Simulation summary

formula  space group  system  method  remark  result
TiZrN  C2/m  (001) slab, film thickness 9.9 Å  vdW-DF-C09  -  work function 3.21 eV
Pb2Cu  Fm-3m  -  PET-OMat-S (machine-learned potential)  -  bulk modulus 41 GPa
Pt2V3  Fmmm  -  r2SCAN meta-GGA  -  volume 14.0 Å³ per atom
AgAl2In3Se8  P-4  -  WC  -  energy of formation -0.59 eV per atom
α-BaZrP2O8  C2/m  S substituting for O (site 2 of 3), 1 in 32  DFT (PBEsol)  -  substitution energy 2.75 eV
AlCaB3O7  Cmme  Cd substitutional on Al, 1 in every 4 substituted  HSE06 hybrid DFT  -  substitution energy 8.18 eV
SbTe5  P2/m  neutral vacant Te site (next to 6 Te), 48-atom cell, Sb-rich growth conditions  HSE06 hybrid DFT  doubtful: it includes the strain energy of another functional's geometry  defect formation energy 0.69 eV
barium nitride hydride  P-3m1  As substitutional on N, 1 in every 9 substituted  DFT (PBEsol)  -  substitution energy 0.26 eV
TiTe4  P4/mcc  (110) slab, film thickness 9.1 Å  r²SCAN+SOC  doubtful: the gap is so narrow that the bands may be crossed or inverted  computed smallest direct gap 0.018 eV
CaRh3GaGe  P-6m2  -  N12  -  density of states within about 0.4 eV of the Fermi level 0.507 states/eV per atom
MnNb4Ta3  P4/mmm  (110) slab, film thickness 11.3 Å  HSE06 hybrid DFT  doubtful: the cells may be in different spin or electronic states, so their differences needn't come from the stated change  density of states within about 0.2 eV of the Fermi level 0.897 states/eV per atom
Zr2HfS3Se3  R3  2D slab, 3 layers thick  HISS+SOC  -  computed smallest direct gap 2.338 eV
SnGe2  C2/m  -  r2SCAN meta-GGA  -  volume 26.7 Å³ per atom
spinel mercury chromium selenide  -  neutral Se antisite on the Hg site, 28-atom host supercell, chemical potentials taken from the elemental phases  r2SCAN meta-GGA  -  defect formation energy 1.55 eV
In3Ag2CuMg6Ba3  Fmm2  -  PET-OMAD-S (machine-learned potential)  -  elastic Debye temperature 154.4 K
ordered Mg0.5Zn0.5Ga2Se3Te  C2  -  vdW-DF-cx  doubtful: it includes the strain energy of another functional's geometry  energy of mixing from MgGa2Se3Te and ZnGa2Se3Te in the C2 structure 16.07 meV/atom